Simulation summary

phonons at Γ and the response to a field (r2SCAN+rVV10) predicts that Tl4Si2Te5Se (C2, #5) has a zero-frequency dielectric constant ε(0) given to AMSET of 17.8 and an effective polar-optical-phonon (POP) energy of 10 meV.

r2SCAN predicts that Cd3Zn5Br16 (C2, #5) has a heat of formation of -1.03 eV/atom.

r2SCAN predicts that HfTa9Nb2C6 (P31m, #157) has a ρ(300 K) of 27.1 μΩ cm.

r2SCAN predicts that Ni3CdGaGe (P-6m2, #187) (spin-orbit: if heavy) has a smallest principal value of the phonon-limited resistivity tensor at 300 K of 6.63 μΩ cm, a resistivity anisotropy ρ_max/ρ_min of 4.08, a ρ_ph(77 K) from Ziman's formula (r2SCAN, with any SOC correction) of 2.23 μΩ cm, a temperature coefficient of the phonon-limited resistivity at 300 K (r2SCAN, with any spin-orbit correction) of 0.359 % per K, an electron transport relaxation time τ_tr at 300 K (Drude model, r2SCAN, incl. any SOC correction) of 12.3 fs and a plasma frequency (r2SCAN, with any SOC correction) of 5.46 eV.

r2SCAN+rVV10 gives RbGaO2 (Pbca, #61) a volumetric mass density of 4.85 g/cc, a signed distance to the hull of all other phases (positive above) of -74 meV/atom and a cohesive energy E_c of 4.42 eV/atom.

r2SCAN predicts that LiTi3Pd2O (Fd-3m, #227) has a volumetric mass density of 6.75 g/cc, a signed distance to the hull of all other phases (positive above) of 91 meV/atom, a cohesive energy E_c of 4.90 eV/atom and a DOS at E_F of 0.79 per eV per atom.

r2SCAN gives the (100) surface of ZnGeP2 (Pna2_1, #33) an E_surf of 0.79 J/m².

r2SCAN+rVV10 predicts that Ge2Te3 (R-3m, #166) has a volumetric mass density of 6.36 g/cc, a signed distance to the hull of all other phases (positive above) of 47 meV/atom, a cohesive energy E_c of 3.13 eV/atom and a DOS at E_F of 0.52 per eV per atom.